Task: estimate the DFT (r2SCAN) result for LaCuZn<sub>4</sub>Si<sub>2</sub> (P4/mmm, #123).
Answer: formation energy -0.35 eV/atom

Q: What does r2SCAN+rVV10 give for magnesium tetraboride (Pnma, #62)?
A: The formation energy is -0.17 eV/atom.
In the lab, it shows a formation enthalpy of -25.1 kcal/mol (298 K, high-temperature equilibrium).

Q: What does DFT (r2SCAN) give for AgZnF5 (P-1)?
A: The formation energy is -1.78 eV/atom.

Task: estimate the r2SCAN+U result for SmNiO3 (Pnma).
Answer: formation energy -2.48 eV/atom

Task: estimate the HSEsol result for Rb2CuAs (Cmcm).
Answer: formation energy -0.38 eV/atom

Q: What does DFT (PBE) give for LiBe<sub>3</sub>F<sub>7</sub> (R3, #146)?
A: The formation energy is -3.10 eV/atom.

Task: estimate the DFT (r2SCAN) result for MnSbF<sub>8</sub> (P2<sub>1</sub>, #4).
Answer: formation energy -2.55 eV/atom

Q: What does DFT (r2SCAN) give for Sc<sub>2</sub>OsGa (Fm-3m, #225)?
A: The formation energy is -0.58 eV/atom.

Task: estimate the r2SCAN+rVV10 result for AgAuS (C2/m, #12).
Answer: formation energy -0.11 eV/atom

Task: estimate the r2SCAN+U+rVV10 result for MnNbI<sub>4</sub> (P-3m1, #164).
Answer: formation energy -0.63 eV/atom

Task: estimate the DFT (PBE) result for trinickel boride (Pnma, #62).
Answer: formation energy -0.26 eV/atom
In the lab, it shows a formation enthalpy of -88.9 kJ/mol (orthorhombic, 298 K).

Q: What does DFT (r2SCAN) give for Sc<sub>2</sub>Mn<sub>4</sub>SiP<sub>2</sub> (Amm2, #38)?
A: The formation energy is -0.80 eV/atom.

Task: estimate the r2SCAN+rVV10 result for TiTeI (P6<sub>3</sub>mc, #186).
Answer: formation energy -0.82 eV/atom

Task: estimate the DFT (r2SCAN) result for Co<sub>6</sub>Ga<sub>2</sub>Se<sub>7</sub>S<sub>2</sub> (P31m, #157).
Answer: formation energy -0.46 eV/atom

Task: estimate the r2SCAN+rVV10 result for KFe<sub>4</sub>Se<sub>4</sub> (Amm2, #38).
Answer: formation energy -0.58 eV/atom

Task: estimate the DFT (PBE) result for YbAuGe (P6<sub>3</sub>/mmc, #194).
Answer: formation energy -0.69 eV/atom

Q: What does hybrid DFT (HSE06) give for BaCd<sub>2</sub>As<sub>2</sub> (I4/mmm, #139)?
A: The formation energy is -0.69 eV/atom.

Q: What does DFT (PBE) give for AgB<sub>6</sub>S<sub>3</sub> (R-3, #148)?
A: The formation energy is -0.17 eV/atom.

Q: What does r2SCAN+U+rVV10 give for Mn4NBr5 (P-3m1)?
A: The formation energy is -0.99 eV/atom.

Q: What does DFT (r2SCAN) give for LiGdPd<sub>2</sub>S<sub>4</sub> (P4<sub>2</sub>/mmc, #131)?
A: The formation energy is -1.21 eV/atom.

Q: What does DFT (PBEsol) give for Rb<sub>2</sub>AgIrF<sub>6</sub> (Fm-3m, #225)?
A: The formation energy is -1.86 eV/atom.

Task: estimate the DFT (r2SCAN) result for UOsIrBe<sub>2</sub> (P4/nmm, #129).
Answer: formation energy -0.38 eV/atom

Task: estimate the DFT (r2SCAN) result for Ni<sub>2</sub>Ga<sub>3</sub>Sb (R-3m, #166).
Answer: formation energy -0.30 eV/atom

Q: What does r2SCAN+U give for Rb<sub>2</sub>NaTiF<sub>6</sub> (Immm, #71)?
A: The formation energy is -3.38 eV/atom.